Calculated properties

Sr2PtIrO6 (space group C2/m) was studied in r²SCAN, where its E_above_hull equals 35 meV/atom, its cohesive energy E$_{c}$ equals 5.11 eV/atom, its theoretical density equals 8.05 g/cm^3 and its ΔE$_{f}$ with SOC equals -1.777 eV/atom.